We ran HSE06 on orthorhombic Rh2Ta (#71) (in the unit cell of TaPd2) and found that its computed bandgap is 0.00 eV.

We ran HSEsol on trigonal Al3F4S4Sc (#156) and found that its computed bandgap is 4.56 eV.

When ZnGa3AsTe4 (P1) (on the lattice of ZnIn3AsTe4) is calculated with HSE06, the computed bandgap is 1.20 eV.

We ran HSE06+D3(BJ) on AsO2 (Pmna) (at 3 GPa) and found that its computed bandgap is 0.00 eV.